1. ZrTa₅ (space group #65): r2SCAN plasma frequency 6.42 eV, rms Fermi velocity 4.56 ×10⁵ m/s, resistivity times mean free path 5.89 ×10⁻¹⁶ Ω m², lowest plasma frequency 5.63 eV, highest plasma frequency 7.46 eV, resistivity times mean free path along best axis 4.33 ×10⁻¹⁶ Ω m²
2. La₂MgAg₄Ga₃ (space group #115): r2SCAN plasma frequency 3.97 eV, rms Fermi velocity 4.47 ×10⁵ m/s, resistivity times mean free path 15.2 ×10⁻¹⁶ Ω m², lowest plasma frequency 3.36 eV, highest plasma frequency 4.24 eV, resistivity times mean free path along best axis 12.9 ×10⁻¹⁶ Ω m²
3. SmPtGe₂ (space group #71): r2SCAN plasma frequency 3.41 eV, rms Fermi velocity 5.54 ×10⁵ m/s, resistivity times mean free path 25.4 ×10⁻¹⁶ Ω m², lowest plasma frequency 2.45 eV, highest plasma frequency 4.05 eV, resistivity times mean free path along best axis 18.9 ×10⁻¹⁶ Ω m²
4. BaNiIrAs₂ (space group #119): r2SCAN plasma frequency 3.80 eV, rms Fermi velocity 4.33 ×10⁵ m/s, resistivity times mean free path 16.1 ×10⁻¹⁶ Ω m², lowest plasma frequency 3.15 eV, highest plasma frequency 4.09 eV, resistivity times mean free path along best axis 13.4 ×10⁻¹⁶ Ω m²
5. SrYPt₄ (space group #216): r2SCAN plasma frequency 4.68 eV, rms Fermi velocity 4.84 ×10⁵ m/s, resistivity times mean free path 11.7 ×10⁻¹⁶ Ω m²
6. BaPd₅Ga₂ (space group #71): r2SCAN plasma frequency 3.93 eV, rms Fermi velocity 6.34 ×10⁵ m/s, resistivity times mean free path 21.7 ×10⁻¹⁶ Ω m², lowest plasma frequency 3.22 eV, highest plasma frequency 4.83 eV, resistivity times mean free path along best axis 15.6 ×10⁻¹⁶ Ω m²
7. Sc₃AlC₄ (space group #71): r2SCAN plasma frequency 3.24 eV, rms Fermi velocity 4.67 ×10⁵ m/s, resistivity times mean free path 23.0 ×10⁻¹⁶ Ω m², lowest plasma frequency 3.01 eV, highest plasma frequency 3.60 eV, resistivity times mean free path along best axis 19.4 ×10⁻¹⁶ Ω m²
8. MoCo₂Zn₂ (space group #65): r2SCAN plasma frequency 4.61 eV, rms Fermi velocity 4.73 ×10⁵ m/s, resistivity times mean free path 11.7 ×10⁻¹⁶ Ω m², lowest plasma frequency 2.49 eV, highest plasma frequency 5.38 eV, resistivity times mean free path along best axis 8.55 ×10⁻¹⁶ Ω m²
9. Sr₂CaNbO₆ (space group #12): r2SCAN plasma frequency 0.89 eV, rms Fermi velocity 0.88 ×10⁵ m/s, resistivity times mean free path 60.2 ×10⁻¹⁶ Ω m², lowest plasma frequency 0.75 eV, highest plasma frequency 1.01 eV, resistivity times mean free path along best axis 47.1 ×10⁻¹⁶ Ω m²
10. SrCaGaSi (space group #38): r2SCAN plasma frequency 2.38 eV, rms Fermi velocity 4.39 ×10⁵ m/s, resistivity times mean free path 39.4 ×10⁻¹⁶ Ω m², lowest plasma frequency 1.06 eV, highest plasma frequency 3.58 eV, resistivity times mean free path along best axis 17.8 ×10⁻¹⁶ Ω m²
11. LaTaB₄ (space group #191): r2SCAN plasma frequency 4.41 eV, rms Fermi velocity 7.68 ×10⁵ m/s, resistivity times mean free path 20.6 ×10⁻¹⁶ Ω m², lowest plasma frequency 3.41 eV, highest plasma frequency 4.83 eV, resistivity times mean free path along best axis 17.7 ×10⁻¹⁶ Ω m²
12. Ti₄GeSbN₂ (space group #187): r2SCAN plasma frequency 4.74 eV, rms Fermi velocity 3.76 ×10⁵ m/s, resistivity times mean free path 9.79 ×10⁻¹⁶ Ω m², lowest plasma frequency 3.16 eV, highest plasma frequency 5.35 eV, resistivity times mean free path along best axis 7.57 ×10⁻¹⁶ Ω m²
13. ZrCu₃Al₂ (space group #191): r2SCAN plasma frequency 4.20 eV, rms Fermi velocity 4.76 ×10⁵ m/s, resistivity times mean free path 14.5 ×10⁻¹⁶ Ω m², lowest plasma frequency 4.18 eV, highest plasma frequency 4.24 eV, resistivity times mean free path along best axis 14.2 ×10⁻¹⁶ Ω m²
14. Nb4NiRh4 (space group I4/mmm): r2SCAN plasma frequency 3.29 eV, rms Fermi velocity 2.50 ×10⁵ m/s, resistivity times mean free path 12.7 ×10⁻¹⁶ Ω m², lowest plasma frequency 3.16 eV, highest plasma frequency 3.55 eV, resistivity times mean free path along best axis 11.3 ×10⁻¹⁶ Ω m²
15. Ca₃InGa₃ (space group #12): r2SCAN plasma frequency 2.92 eV, rms Fermi velocity 4.20 ×10⁵ m/s, resistivity times mean free path 25.6 ×10⁻¹⁶ Ω m², lowest plasma frequency 2.46 eV, highest plasma frequency 3.60 eV, resistivity times mean free path along best axis 17.2 ×10⁻¹⁶ Ω m²
16. ZrIr₂Si₂ (space group #129): r2SCAN plasma frequency 3.89 eV, rms Fermi velocity 3.86 ×10⁵ m/s, resistivity times mean free path 14.9 ×10⁻¹⁶ Ω m², lowest plasma frequency 2.88 eV, highest plasma frequency 4.31 eV, resistivity times mean free path along best axis 12.8 ×10⁻¹⁶ Ω m²
17. V₅Mo₄Rh (space group #123): r2SCAN plasma frequency 4.31 eV, rms Fermi velocity 3.94 ×10⁵ m/s, resistivity times mean free path 11.8 ×10⁻¹⁶ Ω m², lowest plasma frequency 3.33 eV, highest plasma frequency 4.72 eV, resistivity times mean free path along best axis 9.98 ×10⁻¹⁶ Ω m²
18. Ca₂Cu₃ZnAl₄ (space group #115): r2SCAN plasma frequency 5.94 eV, rms Fermi velocity 7.72 ×10⁵ m/s, resistivity times mean free path 11.1 ×10⁻¹⁶ Ω m², lowest plasma frequency 4.98 eV, highest plasma frequency 6.37 eV, resistivity times mean free path along best axis 9.49 ×10⁻¹⁶ Ω m²
19. Ca2CoCuN (space group P4/mmm): r2SCAN plasma frequency 3.29 eV, rms Fermi velocity 4.20 ×10⁵ m/s, resistivity times mean free path 20.3 ×10⁻¹⁶ Ω m², lowest plasma frequency 3.11 eV, highest plasma frequency 3.61 eV, resistivity times mean free path along best axis 19.8 ×10⁻¹⁶ Ω m²
20. Mg₃RhIn (space group #63): r2SCAN plasma frequency 4.34 eV, rms Fermi velocity 6.66 ×10⁵ m/s, resistivity times mean free path 18.7 ×10⁻¹⁶ Ω m², lowest plasma frequency 3.42 eV, highest plasma frequency 5.52 eV, resistivity times mean free path along best axis 12.8 ×10⁻¹⁶ Ω m²
21. Au₈InSi₂ (space group #12): r2SCAN plasma frequency 5.03 eV, rms Fermi velocity 7.92 ×10⁵ m/s, resistivity times mean free path 16.7 ×10⁻¹⁶ Ω m², lowest plasma frequency 4.77 eV, highest plasma frequency 5.46 eV, resistivity times mean free path along best axis 14.9 ×10⁻¹⁶ Ω m²
22. Sr2AuSi2 (space group C2/m): r2SCAN plasma frequency 2.45 eV, rms Fermi velocity 3.70 ×10⁵ m/s, resistivity times mean free path 33.5 ×10⁻¹⁶ Ω m², lowest plasma frequency 1.51 eV, highest plasma frequency 3.34 eV, resistivity times mean free path along best axis 20.1 ×10⁻¹⁶ Ω m²
23. ScZrAu4 (space group P4/mmm): r2SCAN plasma frequency 3.43 eV, rms Fermi velocity 5.35 ×10⁵ m/s, resistivity times mean free path 23.2 ×10⁻¹⁶ Ω m², lowest plasma frequency 1.78 eV, highest plasma frequency 4.00 eV, resistivity times mean free path along best axis 17.0 ×10⁻¹⁶ Ω m²
24. CaZn₉Al₂ (space group #141): r2SCAN plasma frequency 4.39 eV, rms Fermi velocity 6.73 ×10⁵ m/s, resistivity times mean free path 18.3 ×10⁻¹⁶ Ω m², lowest plasma frequency 3.92 eV, highest plasma frequency 5.19 eV, resistivity times mean free path along best axis 13.6 ×10⁻¹⁶ Ω m²